Calculated properties

Formula, Symmetry, System, Functional, Remark, Result
amorphous gallium-zinc oxide (1:5 Ga:Zn), -, "O atom (bonded to 3 Zn; 3.91 Å from the defect) at an O vacancy holding one H (charge +1; as H on metal; the missing O was bonded to 1 Ga and 2 Zn; nearest metals Ga at 1.8 Å, Zn at 1.9 Å, Zn at 2.4 Å, Zn at 3.3 Å and Zn at 3.6 Å)", HSE06 on r2SCAN geometries, such values missed their lab check; a learned potential made the glass, C_Q(¹⁷O) 4.82 MHz
H2O* → OH* + H* on Mo(110) precovered with 12.5 CO/nm², -, 1.12 nm² cell, harmonic transition-state theory on RPBE//rev-vdW-DF2, any barrier to entering the layer is left out, "log10 of the reactive uptake coefficient at 300 °C, excluding site blocking by the layer -15.1"
InGaZnO4 (IGZO), "P2/m, #10", "Zn monovacancy adjacent to Mg incorporated on the Zn sublattice, with its cations ordered, net spin 1 μB at charge +1 and 0 μB at charge 0", DD-r2SCAN, "one charge is never the lowest (negative U); from an extrapolated curve; such barriers missed their lab check, and real ones can be far lower", "classical activation energy for hole capture at charge 0, from the CC diagram 0.05 eV"
beta-silicon nitride, -, "Mg incorporated on the Si sublattice adjacent to B incorporated on the Si sublattice, charge -2, spin 1/2, about Cs symmetry", DD-PBE0 on HSE06 geometries, -, total spin-up minus spin-down population of the B atoms -0.01 electrons; total spin-up minus spin-down population of the Mg atoms 0.00 electrons; total spin-up minus spin-down population of the N atoms 0.99 electrons; total spin-up minus spin-down population of the Si atoms 0.02 electrons
gaseous BMe2(NCO), -, name: (isocyanato)dimethylborane, binary-encounter-Bethe (BEB) theory on G0W0 levels//ωB97X-D3(BJ), not checked against measurements, total electron ionization cross section at 100 eV 12.4 Å²; total electron ionization cross section at 200 eV 10.1 Å²; total electron ionization cross section at 500 eV 6.02 Å²; total electron ionization cross section at 1000 eV 3.68 Å²
bare Rh(111) substrate, -, "ordered monolayer of the alcohol C4H10O (R-OH → RO* + ½ H2, R = butyl), 4.02 molecules per nm², 1 per cell", BEEF-vdW on rev-vdW-DF2 geometries, not checked against measurements, reaction energy per molecule relative to the uncoated surface and gas-phase molecules (negative = favorable) -0.26 eV; bare-surface work function Φ0 5.35 eV
a-In–Ga–Zn–O with cation ratio In:Ga:Zn = 1:4:1, -, "O atom (bonded to 3 Ga; to 1 In and 3 Ga without the defect; 3.97 Å from the defect) at an O vacancy holding one H (charge -1; as H on metal; the missing O was bonded to 1 In, 1 Ga and 1 Zn; nearest metals Ga at 1.5 Å, In at 1.8 Å, Zn at 2.3 Å, In at 3.4 Å and Ga at 3.6 Å)", r2SCAN, "not checked against measurements; a learned potential made the glass; metals trap two of the electrons, and in HSE06 such forms are almost never as stable as charge +1; without the cell's charged background, about 0.2 eV higher per unit of positive charge; with the core hole its sign may differ", "O 1s binding energy shift without final-state effects, relative to the O average in the defect-free film 0.28 eV; O 1s binding energy shift in the initial-state approximation, relative to the same atom without the defect -0.40 eV"
a-In–Ga–Zn–O with cation ratio In:Ga:Zn = 3:1:1, -, metal with a share of the trapped electrons at an O vacancy (charge 0), HSE06 on r2SCAN geometries, such values missed their lab check; a learned potential made the glass; some sites may ionize in a larger cell; some sites include a lasting rearrangement of the glass, "absolute ⁷¹Ga C_Q (mean of 11 sites where that metal is Ga) 17.0 MHz; ⁷¹Ga nuclear quadrupole coupling constant C_Q (smallest absolute value, 11 sites with Ga in that position) 9.8 MHz; absolute ⁷¹Ga C_Q (highest of 11 sites where that metal is Ga) 28.2 MHz; 1σ site-to-site scatter of the unsigned ⁷¹Ga quadrupole coupling C_Q (e²qQ/h) for 11 sites where the atom in question is Ga 5.3 MHz; mean absolute ⁷¹Ga quadrupolar coupling constant C_Q for the 7 GaO_3 sites 14.9 MHz; mean absolute ⁷¹Ga quadrupolar coupling constant C_Q for the 4 GaO_4 sites 20.7 MHz"
Au_W in a-W64B20N16, -, mean over sites, r2SCAN, a learned potential made the glass, Bader charge on the Au atom -0.66 e; volume enclosed by the zero-flux surfaces around Au 17.3 Å^3; magnetic moment of Au 0 μ_B; distance between Au and the closest atom 2.32 Å
bond-breaking step that turns adsorbed SiClF2 into adsorbed SiClF plus fluorine adatom on Si/Ti-terminated Ti5Si3(0001), -, -, optB88-vdW//rev-vdW-DF2, the same calculation in rev-vdW-DF2 missed its lab check; the program warned about an electronic state; no saddle was found on the path, energy barrier of the proposed pathway from the adsorbed reactant 0.48 eV
reaction Al(N(CH3)2)3* → Al(N(CH3)2)2* + N(CH3)2* on Al-terminated RuAl(100) precovered with 1.9 chd per nm², -, "1.61 nm² cell, chd: 1,3-cyclohexadiene", harmonic transition-state theory on optB88-vdW//rev-vdW-DF2, "the same calculation in rev-vdW-DF2 missed its lab check on clean surfaces' barriers; the layer rearranges into a higher form than its reference, and a lower one may exist; may be too fast, as any rise to the separated fragments isn't counted", "log₁₀ of the forward rate constant kf (s⁻¹) at 200 °C 5.9; log₁₀ of the forward rate constant kf (s⁻¹) at 300 °C 7.1; log₁₀ of the forward rate constant kf (s⁻¹) at 400 °C 8.0; log10 of the reactive uptake coefficient at 300 °C, excluding site blocking by the layer -1.0"
diamond cubic Si, Fd-3m, "Au on Si's site next to interstitial Cr, net spin 3 μB at charge 0 and 4 μB at charge -1", HSE06, such values missed their lab check, "PL FWHM (0 K, hole capture, initial charge -1) 0.10 eV"
adsorbate-free Ru(0001), -, "I atom (bonded to Ti, and to 3 Ru of the surface; one of 2 alike) of intact adsorbed TiI4, coverage 0.99 per nm²", RPBE ΔSCF on r2SCAN+rVV10 geometries, "its lab check passed, but had no case like this; partly dissociated, with a bond stretched by over 18%; at best metastable, as a reacted form is lower", "EB(I 3d5/2) (EF = 0, calibrated to one experimental line) 620.15 eV"
α-alumina, -, "Mg incorporated on the Al sublattice adjacent to Ca incorporated on the Al sublattice, charge -1, spin 1/2, about C1 symmetry, nucleus: Al with 6 O at 1.85 to 1.98 Å, 2.8 Å from the atom with the most spin", DD-PBE0 on HSE06 geometries, the isotropic part lacks core polarization, isotropic hyperfine parameter a for ²⁷Al -11.8 MHz; ²⁷Al anisotropic hyperfine constant b (A∥ = a + 2b) 0.71 MHz
Al4Sb3As, P-43m, "Fe on Al's site, an ordered alloy, with the pure elements as reservoirs", r2SCAN+rVV10 with HSE06 band edges, not checked against measurements, defect formation energy at mid-gap 1.83 eV; most stable charge state with the Fermi level at midgap 0.00 e
Mo2N (dimolybdenum nitride), "I41/amd, #141", Pt_{i} diffusion, r2SCAN, "not checked against measurements; the host's order may not be its lowest; the perfect host can distort, which makes this less sure; the ideal crystal is unstable in this method; a lower, disordered structure isn't counted", "Em (3D) 2.25 eV; solution energy at the highest saddle point, relative to bulk Pt 6.46 eV"
amorphous SiO2 presenting 1.4 free OH per nm², -, "top Si atom (originally bonded to 4 O) carrying 3 hfac (the surface has 3 H on its O atoms), 1.45 nm² cell", r2SCAN+rVV10, "a state is an ion pair, not a neutral adsorbed molecule; a state may be metastable; another Si also takes a fifth neighbour, which the equation doesn't show; crowded by its periodic images; one patch of a glass that a learned potential made; the site is in a strained three-membered ring; the surface is metastable, as it has a lower form", outward displacement of the Si atom 1.94 Å; number of remaining Si–surface bonds 0
tetragonal strontium titanate, "I4/mcm, #140", "vanadium incorporated on the Ti sublattice, charge 0, spin 1/2, about C1 symmetry, nucleus: O with 1 V at 1.75 Å, 1 Ti at 2.19 Å and 2 Sr at 2.70 to 2.73 Å, 1.75 Å from the atom with the most spin", DD-PBE0 on HSE06 geometries, some of the distortion may be the host's own, isotropic part of the ¹⁷O hyperfine tensor 5.86 MHz; electron–nuclear dipolar coupling constant T for ¹⁷O (A∥ = A_iso + 2T) -1.92 MHz; e²qQ/h for ¹⁷O -0.57 MHz; site spin magnetisation (Voronoi-cell integration) -0.045 electrons
monoclinic hafnium oxide, "P21/c, #14", "Nb incorporated on the Hf sublattice adjacent to Ba incorporated on the Hf sublattice, charge -2, spin 1/2, about C1 symmetry, nucleus: Ba with 7 O at 2.37 to 2.59 Å, part of the defect, 3.34 Å from the atom with the most spin", HSE06, the isotropic part lacks core polarization, principal ¹³⁷Ba hyperfine value (smallest in size) -1.68 MHz; principal ¹³⁷Ba hyperfine value (middle in size) -2.67 MHz; principal ¹³⁷Ba hyperfine value (largest in size) -3.07 MHz
gas-phase dissociative electron attachment e⁻ + VCl3(NEt2) → VCl3 + NEt2⁻, -, -, PBE0-D3(BJ)//ωB97X-D3(BJ), not checked against measurements, reaction threshold energy from thermochemistry at 0 K 2.09 eV
interstitial H atom beneath the ZrSi2(021) surface with Si termination, -, "axes c < a < b, 1.6 H atoms/nm², most stable site up to 2.58 Å deep", rev-vdW-DF2, -, maximum host-atom displacement 0.24 Å; host strain energy E_strain 0.16 eV
Mo3Al, Pm-3n, B migration by the interstitial mechanism, PBEsol on rescaled r2SCAN geometries, not checked against measurements, classical energy barrier to three-dimensional migration (no ZPE) 0.58 eV; ZPE-corrected 3D migration barrier (ZPE from r2SCAN) 0.54 eV
amorphous indium-gallium oxide (3:1 In:Ga), -, "O atom (bonded to 2 In and 1 Ga at 1.88 to 2.11 Å), defect-free, quenched sample 6", HSE06 on r2SCAN geometries, such values missed their lab check; a learned potential made the glass, C_Q(¹⁷O) 4.56 MHz
Si-H bond cleavage in SiH(SiH3)(OH)-H (Si cluster model) by aqueous HF, -, "3 further explicit waters, etchant at 1 mol/L, associative path", ωB97M-V/SMD//B3LYP-D4, "this method missed its lab check; in ωB97M-V/SMD it lies below a neighboring minimum, so is no barrier from that side", "Gibbs activation energy ΔG‡ of TS1 measured from the separate reactants (2 H transfers with formation of the Si-F bond, 25 °C) 55.0 kJ mol⁻¹"
polar orthorhombic (Pca21) Hf0.75Zr0.25O2 with Ba on 6.25% of the cation sites and compensating vacancies on 3.12% of the O sites, -, "stress-free, one quasi-random Hf23Zr7Ba2O62 cell", r2SCAN+rVV10, -, effective coordination number of Ba 6.7; average bond distance of Ba to its bonded neighbors 2.603 Å; effective coordination number of Hf 6.6; average bond distance of Hf to its bonded neighbors 2.128 Å; effective coordination number of Zr 6.3; average bond distance of Zr to its bonded neighbors 2.131 Å
BF3 on clean In0.5Ga0.5As(110), -, "coverage 0.69 per nm², intact", RPBE-D3//r2SCAN+rVV10, the same calculation in r2SCAN+rVV10 missed its lab check; the alloy is an ordered stand-in, adsorption energy (negative if bound) -0.38 eV
rutile SnO2, P42/mnm, "N on O's site, net spin 1 μB at charge +4 and 2 μB at charge +3, in a metastable form at charge +3", DD-r2SCAN, "it has rearranged away from the named sites; the same atoms are lower as another defect; one charge is never the lowest (negative U); such barriers missed their lab check, and real ones can be far lower", "classical activation energy for hole capture at charge +3, from the CC diagram 0.66 eV"
Ru solute at the Σ9 (114)[1-10] STGB in bcc W, -, "substituting for W, 4.69 solute atoms per nm²", r2SCAN + Landauer transport, this method missed its lab check on pure metals' clean boundaries; the functionals differ widely on the added resistance; may not be converged, added area-specific resistance vs. the undoped boundary -0.010 fΩ m²; RA product 1.31 fΩ m²; mean reflection coefficient for electrons 53.3 %; Landauer conductance per unit cross-sectional area 0.4063 ×10¹⁵ S/m²
beta-gallium oxide, "C2/m, #12", "Li interstitial adjacent to Zn incorporated on the Ga sublattice, charge +2, spin 1, on the Ga site with 4 O at a mean 1.84 Å, about Cs symmetry, nucleus: O with 1 Li at 1.89 Å and 2 Ga at 1.89 to 2.02 Å, with the most spin, mean of 2 alike", r2SCAN on HSE06 geometries, -, e²qQ/h for ¹⁷O -10.1 MHz; site spin magnetisation (Voronoi-cell integration) 0.697 electrons
"H-terminated diamond(111), one H per top-layer C atom", -, "etch step (*C)2CH2 → the surface without it + CH2(g) (CH2 leaving; once the site has reacted with 1 H2), 0.88 nm² cell", transition-state theory on r2SCAN+rVV10, this method missed its lab check on barriers; a spin crossing wasn't calculated; the path was followed in a higher electronic state, log₁₀[k(25 °C)/s⁻¹] for the barrier-crossing step -48.2; log₁₀[k(250 °C)/s⁻¹] for the barrier-crossing step -21.0; log₁₀[k(600 °C)/s⁻¹] for the barrier-crossing step -6.3
abstraction reaction SiCl(CH3)3 + O → SiCl(CH2)(CH3)2 + OH in the gas phase, -, -, transition-state theory with Eckart tunneling on CCSD(T)//ωB97X-D3(BJ), this method's rates of abstraction were about tenfold off measurements, common logarithm of the high-pressure limiting rate coefficient in cm³ molecule⁻¹ s⁻¹ at 100 °C -16.0; common logarithm of the high-pressure limiting rate coefficient in cm³ molecule⁻¹ s⁻¹ at 200 °C -15.2; common logarithm of the high-pressure limiting rate coefficient in cm³ molecule⁻¹ s⁻¹ at 300 °C -14.6; common logarithm of the high-pressure limiting rate coefficient in cm³ molecule⁻¹ s⁻¹ at 400 °C -14.2
"tetragonal (P42/nmc) Hf0.5Zr0.5O2 doped with La on 6.25% of the cation sites, with compensating vacancies on 1.56% and uncompensated vacancies on 3.12% of the O sites", -, "stress-free, one quasi-random Hf15Zr15La2O61 cell", r2SCAN+rVV10, "this method missed its lab check; the tetragonal cell is distorted, and is tetragonal only on average", energy referenced to the polar Pca21 structure 13.5 meV per formula unit